Calculated properties

Calculations on a surface Mo atom (bonded to 2 O and 10 Mo, and to O of the adsorbate; 1.1 Å below the adsorbate-free surface's top heavy atom) beside intact adsorbed CF3COOH on Mo(110), with half a layer of O in threefold hollows (2×1) (coverage 0.89 per nm²) with r2SCAN+rVV10 (remark: at best metastable, as a reacted form is lower) yield a shortest Mo–O bond length of 2.07 Å, a longest Mo-O bond distance of 2.09 Å, a minimum Mo–Mo bond length of 2.61 Å, a longest Mo-Mo bond distance of 3.18 Å and a surface–adsorbate Mo–O bond length of 2.26 Å.